First-principles data

## N4Sn2TaY in P-3m1
r2SCAN+rVV10 results
average volume per atom: 15.2 Å3/atom